Computed values

[r²SCAN] La4Co3RuSi4 in P-4m2: theoretical band gap E_g = 0.00 eV
[r2SCAN+rVV10] C15H15FN4O2S2 in No. 2: energy above the convex hull = 295 meV per atom, E_coh = 4.81 eV per atom, density = 1.54 g/cm^3
[r2SCAN+rVV10] MgBi2 in No. 12: lightness in the CIE L*a*b* color space = 82, CIELAB a* (+ red, − green) = -1, yellowness (b*) = 1, C* = 2
[r2SCAN+rVV10] C13H14Cl2CoN2 in Imm2: EFG tensor eigenvalue V_zz for N = -5.58 ×10²¹ V/m², EFG asymmetry (N) = 0.42, size of the N NMR quadrupolar coupling C_Q = 2.76 MHz, frequency of the uppermost N NQR line = 2.36 MHz, EFG tensor eigenvalue V_zz for Co = -3.28 ×10²¹ V/m², EFG asymmetry (Co) = 0.38